{"compound": "densified form of amorphous SiO2", "system": "one NO molecule, at the limiting constriction of one model cell, a ring with 8 Si and 8 O, centered 1.93 Å from the closest atom of the gas-free glass, tightest contact O–O at 2.39 Å", "method": "PBE0-D3(BJ) on r2SCAN+rVV10 geometries", "remark": "not checked against measurements; the glass is a bond-switching model; the search can miss sites where the gas takes an electron or reacts", "gas permeation barrier, taken as the maximum insertion energy along the easiest path through the glass with respect to the free gas [eV]": 1.06, "diffusion activation energy E_D (maximum along the most favourable pathway through the glass, measured from the most stable site) [eV]": 1.30}
{"compound": "organosilicate glass (SiCOH) with two methyl groups to three Si (modelled as Si27C18O45H54)", "system": "one HF molecule, at one cell's bottleneck, centred 1.49 Å from the nearest atom of the undisturbed glass, closest contact H to O 1.56 Å", "method": "r2SCAN+rVV10", "remark": "not checked against measurements; the glass is a bond-switching model; what the saddle joins is unconfirmed; a lower path may be missing; the top is approximate, as no saddle converged", "gas permeation barrier, taken as the maximum insertion energy along the easiest path through the glass with respect to the free gas [eV]": -0.10, "diffusion activation energy E_D (maximum along the most favourable pathway through the glass, measured from the most stable site) [eV]": 0.43, "change in the permeation barrier due to zero-point motion [eV]": 0.08}